Crystal  Symmetry  System  Theory  Optical dielectric constant (AMSET input)
OsInGa2  P-42_1m  temperature: 300, bands: hse06, carriers: holes, doping: 19  perturbation theory (r2SCAN)  16.0
AgCd2InS4  Cm  -  perturbation theory (r2SCAN)  6.1